Simulation summary

Calculations on nickel orthotellurate [Ia-3] with r2SCAN+U yield a bulk modulus of 165 GPa.

With r2SCAN+rVV10, we obtain for Cd2Al4S7 [Cmm2] an energy of formation of -1.07 eV/atom.

Calculations on rubidium dititanate [C2/m] with r2SCAN+U yield an energy of formation of -2.89 eV/atom.

With HSE06, we obtain for 2H-silicon carbide a complexity factor of the electrons in HSE06 of 2.1, an electron mass in HSE06, in the lightest direction of 0.25 mₑ, an electron mass in HSE06, in the heaviest direction of 0.42 mₑ, an assured complexity factor of the electrons in HSE06 of 2.1 and an assured density-of-states mass of the electrons in HSE06 of 0.56 mₑ.

Calculations on rhombohedral lanthanum aluminum oxide (ion: H, by: interstitial, directions: 3) with a learned potential (on structures that it relaxed and DFT didn't) yield a migration barrier for interstitial H in all three directions, by a learned potential of 0.31 eV.

Calculations on a H interstitial (H_i) in Re3W5Ta4C8N4 [Imm2] with r2SCAN yield a binding energy of one added H atom of -1.12 eV, a volume that one added H atom takes up of 2.4 Å³ and a change of the cell's net moment with one H atom added of 0.00 μB.

Calculations on the (110) pyrochlore Mn2Lu2O7 surface with r2SCAN (remark: may be polar) yield a surface energy of 1.68 J/m2.

With HSEsol, we obtain for olivine magnesium orthosilicate a net moment of 0.00 μB/atom.

Calculations on La7C36O6 [P-31m] with r2SCAN+rVV10 yield a mean surface energy of the equilibrium shape of 1.06 J/m², a share of the equilibrium shape on its main form of face of 52 %, a flatness of the equilibrium shape of 3.92, an elongation of the equilibrium shape of 1, a sphericity of the equilibrium shape of 0.69 and a formation energy of a 5 nm particle of -0.664 eV per atom.

Calculations on the (111) surface of ZrTaRu2 [Fm-3m] with r2SCAN+rVV10 yield a work function of 3.23 eV.

Calculations on Ga2CuLiS4 [I-4] with r2SCAN yield a net moment of 0.00 μB/atom.

With r2SCAN+rVV10, we obtain for SrTeSe2 [P-421m] a bulk modulus of 40 GPa.